First-principles data

| formula | symmetry | case | method | remark | computed band gap [eV] |
|---|---|---|---|---|---|
| Mg2CdN2 | No. 139 | lattice parameters set to Mg2ZnN2 values | DFT-HSE06 | doubtful | 0.44 |
| YScZnAg | P4mm | - | HISS+SOC | - | 0.00 |